crystal  space group  case  method  remark  formation energy [eV/atom]
AlAs4GaInSb  I-4  -  PBEsol  -  0.0
BrCaO  C2/m  isolated sheet, 1 layer  rVV10  -  -2.2
Zr2RhAu6  C2/m  -  r2SCAN  -  -0.5
Nb2Ta3W5  P2/m  -  optPBE-vdW  doubtful: it includes the strain energy of another functional's geometry  -0.1
Co4CuNi2  P3m1  -  SevenNet-0 (machine-learned potential)  -  0.0
Nb2PtSe6  C2/m  isolated sheet, 1 layer  BEEF-vdW  doubtful: it includes the strain energy of another functional's geometry  -0.6
AlCu2Pt  I-4m2  -  HSE06  doubtful: it includes the strain energy of another functional's geometry  -0.6
AsN3Zr4  Pm-3m  -  PET-OMAD-S (machine-learned potential)  -  -1.3
Al2Co3Ti  Cmmm  -  BEEF-vdW  doubtful: it includes the strain energy of another functional's geometry  -0.6
Pd11V  Cmmm  -  HSE06  doubtful: it includes the strain energy of another functional's geometry  -0.2
Bi4O4Se3  Amm2  -  SCAN+rVV10  doubtful: it includes the strain energy of another functional's geometry  -0.8
wolframite-type gallium tantalate  P2/c  -  optB88-vdW  doubtful: it includes the strain energy of another functional's geometry  -2.7
Mo3NbTaW  P2_1/m  -  PBEsol  -  -0.1
Cd5Pb3S2Se2Te4  Fmmm  -  LDA  doubtful: it includes the strain energy of another functional's geometry  -0.3
Cd3Y3PtCu2  P-62m  -  PBEsol  -  -0.5
La6NS2Se3  C2/m  -  WC  doubtful: it includes the strain energy of another functional's geometry  -2.1
Al6NbPt2W3  R3m  -  AM05  doubtful: it includes the strain energy of another functional's geometry  -0.4
Sr6NiPt  P312  -  SevenNet-l3i5 (machine-learned potential)  -  -0.3
Ba2GaInO5  Ima2  -  MACE-MPA-0 (machine-learned potential)  -  -2.3
Au4ScSr2YZn4  C2/m  -  PBEsol  -  -0.6
CaIrO4  C2/c  -  optPBE-vdW  -  -1.6
S2Te4Zr3  P3m1  -  LDA  -  -1.2
GaNiPtSc  P-6m2  -  HSE06  doubtful: it includes the strain energy of another functional's geometry  -0.9
MoS6Te2W2Zr  Imm2  -  r2SCAN  doubtful: it includes the strain energy of another functional's geometry  -0.8